- tetragonal GeO<sub>2</sub>, initial symmetry Pnnm: rigid-ion Morse (force field) energy relative to the Pbcn structure -42.78 meV/atom
- MgH2 [Pnma]: r2SCAN energy relative to the Pbcn structure 92.48 meV/atom
- ZrO<sub>2</sub> [P4<sub>2</sub>/nmc]: RPBE (remark: doubtful: it includes the strain energy of another functional's geometry) energy relative to the Pbcn structure 29.32 meV/atom
- cubic TiO<sub>2</sub> [Fm-3m]: WC (remark: doubtful: it includes the strain energy of another functional's geometry) energy relative to the Pbcn structure 240.2 meV/atom